Calculated properties

Q: What does r²SCAN on r²SCAN+rVV10 geometries give for a C atom (in a molecule with no bond to the surface; bonded to 2 H, C and S) of intact adsorbed BuSH on (101) face of alpha-cristobalite SiO2 carrying 4.9 hydroxyls per square nanometre as single silanols (θ = 0.61 nm⁻²)?
A: The ground-state Bader charge of C is -0.11 e, the atoms-in-molecules (AIM) charge on C with the core vacancy present and its charge counted is -1.08 e and the adsorbate's uptake of Bader electrons in response to core ionisation (overstates the charge transfer) is 0.08.